First-principles data

[r²SCAN+D3(BJ)] InGa6Sb7 [P1], V_{Sb}^0 center (site 5 of 7), relative to the pure elements, supercell of 28 atoms (remark: doubtful: a label or description may not fit the structure that was computed): formation energy E_f = 3.2 eV
[HSE06 hybrid DFT] Nb3N2 [R-3c], V_{Nb}^0 center, 40-atom cell, Nb-rich growth conditions (remark: doubtful: it includes the strain energy of another functional's geometry): formation energy E_f = 2.5 eV
[SevenNet-0 (machine-learned potential)] Pb3Sn2SSe4 [I4/mmm], neutral Pb-on-Sn antisite, 30-atom cell, from the pure elements: formation energy E_f = -0.3 eV
[PET-OMat-S (machine-learned potential)] Hf2TiTe6 [P-3m1], V_{Ti}^0 center, relative to the pure elements, supercell of 36 atoms (remark: doubtful: it includes the strain energy of another functional's geometry): formation energy E_f = 3.3 eV
[r²SCAN+SOC] Sc2Ga5Al [Pbam], neutral Ga-on-Al antisite, 32-atom cell, from the pure elements (remark: doubtful: it includes the strain energy of another functional's geometry): formation energy E_f = 0.0 eV
[DFT (PBEsol)] La2Y3LuO9 [P3m1], Li_{i}^0 center, relative to the pure elements, supercell of 45 atoms: formation energy E_f = 1.6 eV
[DFT (PBEsol)] Ba3Ta2TiO9 [P-3m1], neutral Ta vacancy, 45-atom cell, from the pure elements: formation energy E_f = 2.1 eV
[SOGGA11] MnI4 [P-1], Mn_{i}^0 center, 30-atom cell, Mn-rich growth conditions (remark: doubtful: it includes the strain energy of another functional's geometry): formation energy E_f = -2.0 eV